Computed values

Formula; Case; Method; Remark; Result
amorphous In-Zn oxide (In:Zn = 2:1); "O atom (bonded to 2 In and 2 Zn; 2.87 Å from the defect) at an O vacancy holding one H (charge -1; as H on metal; the missing O was bonded to 3 In; nearest metals In at 1.9 Å, In at 2.0 Å, In at 2.7 Å, Zn at 3.0 Å and Zn at 3.1 Å)"; LAK on r2SCAN geometries; "such values missed their lab check; a learned potential made the glass; it may ionize in a larger cell; metals trap two of the electrons, and in HSE06 such forms are almost never as stable as charge +1"; ¹⁷O quadrupolar coupling constant C_Q 3.05 MHz
H3O⁺-promoted hydrolysis of the Si–O bond in the Hf silicate model cluster SiF3-OHf(OH)3 in water; 3 additional explicit water molecules, 1 M etchant, associative mechanism; PBE0-D3(BJ)/SMD//B3LYP-D4; "this method missed its lab check; includes the metal's uptake of water; the metal may hold too few waters; forms with a further bridge, which can be much lower, were left out"; "ΔG(separated reactants → reactant complex) at 25 °C -38.1 kJ mol⁻¹; ΔG‡(TS1) vs. separated reactants (Si–O formation + H transfer, 25 °C) -19.6 kJ mol⁻¹; G(first intermediate, adduct) − G(separated reactants) at 25 °C -28.2 kJ mol⁻¹; free energy of the second transition state (2 hydrogen transfers) with respect to the isolated reactants at 25 °C 9.3 kJ mol⁻¹; relative Gibbs energy of the adduct INT2 (25 °C, separated reactants as zero) -15.6 kJ mol⁻¹; Gibbs free energy of TS3 (Si-O bond cleavage) relative to the separated reactants at 25 °C 1.9 kJ mol⁻¹"